DFT results

Within rev-vdW-DF2, COSe in R3m, rhombohedral (remark: doubtful) is found to have an electron effective mass of 2.27 m_e.